- wurtzite MgTe, -4.5% strain along [112̄0], no Poisson relaxation: DFT-LDA theoretical E_g^dir 2.148 eV [measured: unstrained MgTe (β, wurtzite, P63mc): band gap 3.49 eV (direct)]
- trigonal Li₃LaAs₂ (space group P3̄m1): DFT (r2SCAN) theoretical E_g^dir 1.214 eV
- octahydridosilsesquioxane (Si₂O₃H₂) (space group R3̄): GLLB-SC theoretical E_g^dir 10.73 eV
- Rb2AgBiF6 (space group Fm-3m): DFT (r2SCAN) theoretical E_g^dir 3.612 eV
- orthorhombic Al₅N₃PAs (space group Imm2), +0.5% (010) biaxial strain: hybrid DFT (HSE06) theoretical E_g^dir 0.911 eV
- tetragonal BaSrTi₂Sn₄O₁₂ (space group I4mm), -1% (001) biaxial strain: evGW0@r2SCAN theoretical E_g^dir 3.813 eV
- NaAs3O4Br2 (space group Amm2), on the lattice of NaSb3O4Br2: DD-RSH-CAM+SOC theoretical E_g^dir 2.200 eV
- Cd5Hg2S6Se (space group R3m): DFT (r2SCAN) theoretical E_g^dir 0.372 eV
- triclinic C₁₀H₈Br₂Cl₂N₂Pt (space group P1̄), at 4 GPa: rVV10 theoretical E_g^dir 1.541 eV
- GeH3BCl5NSi (space group P21/m), at 1 GPa: HSE12 theoretical E_g^dir 6.907 eV
- Cd4GeSiO8 (space group P2/m), +1.6% biaxial strain in the (010) plane: MGGAC theoretical E_g^dir 1.471 eV
- monoclinic In₂Ti₂O₇ (space group C2/m), -1% (001) biaxial strain: mBJ theoretical E_g^dir 4.455 eV
- trigonal Hf₄TiS₅Se₅ (space group P3m1), +2% (0001) biaxial strain, out-of-plane dimension fixed: HSE06+D3(BJ) theoretical E_g^dir 0.943 eV
- monoclinic C₇H₇NO₂S₄ (space group P2₁/c), at 3 GPa: MGGAC theoretical E_g^dir 1.684 eV
- triclinic C₁₇H₁₅NO₄ (space group P1): r2SCAN0 theoretical E_g^dir 4.417 eV
- LiNbIrAl (space group F-43m): WC (remark: doubtful: the gap is so narrow that the bands may be crossed or inverted) theoretical E_g^dir 0.797 eV